HSE06 at r²SCAN's lattice run on alpha-quartz SiO₂, substitutional carbon impurity at the silicon site complexed with a substitutional germanium impurity at the silicon site, defect charge 0, C1 point symmetry finished: average C–O bond length over 4 bonds to the defect C = 1.384 Å